Si(100)-(2×1), with one F on each dimer atom, etch step (*Si)2(*SiF)Si• + IF5(g) → (*Si)2(*SiF)SiF + IF4(g) (the dangling bond taking F from IF5), 1.18 nm² cell; r2SCAN+rVV10 (remark: not checked against measurements); binding energy of the reactant on the surface before reaction (negative if bound) -0.57 eV; ΔE (separated reactants → separated products) -1.67 eV; energy of the adsorbed product state with respect to the separated reactants -2.07 eV; energy change on desorption of the gaseous product 0.40 eV